Calculated properties

formula & symmetry & system & method & remark & WF [eV] \\
\hline
WRh2Co & - & (100) film, about 8 Å thick ({0001} on the underlying hexagonal axes), with Mo for the outermost Co & HISS & doubtful & 5.4 \\
tetragonal BaLa2Zn3 & P4/mmm, no. 123 & (110) surface plane, 5.3 Å film & HSE & - & 2.8 \\
tetragonal Hf4Ru5Sn & P4/mmm, no. 123 & (101) surface plane, 9.5 Å film & r2SCAN+SOC & - & 3.6 \\
monoclinic La2Ni & C2/m, no. 12 & (110) surface plane, 10.5 Å film & GGA-PBEsol & - & 2.7 \\
hexagonal LiYbPb & P-6m2, no. 187 & (11-20) surface plane, 9.7 Å film & GGA-PBEsol & - & 3.5 \\
MnCoPtGa & F-43m & (110) surface, 6.3 Å film & r²SCAN & - & 4.7 \\
tetragonal Hf4NiSi & P4/mcc, no. 124 & (101) surface plane, 4.0 Å film & GGA-PBEsol & - & 3.9 \\
trigonal Ti3MoAl2 & P-3m1, no. 164 & (10-10) surface plane, 3.9 Å film & GGA-PBEsol & - & 4.0 \\